First-principles data

* bare TiN(100), intact adsorbed SiCl4, coverage 0.86 per nm²: r²SCAN on r²SCAN+rVV10 geometries (remark: at best metastable, as a reacted form is lower) work function of the adsorbate-covered surface 3.60 eV
* gaseous InMe(NH3), name: ammine(methyl)indium: ωB97M-V//ωB97X-D3(BJ) contribution of carbon 2p atomic orbitals to the molecular orbital that loses an electron on vertical ionization 32 %, contribution of indium 5s atomic orbitals to the molecular orbital that loses an electron on vertical ionization 32 %, contribution of indium 5p atomic orbitals to the molecular orbital that loses an electron on vertical ionization 25 %, proportion of the orbital vacated on vertical ionisation lying outside the occupied shells of the free atoms 5 %, r_rms of the orbital vacated on vertical ionisation 2.0 Å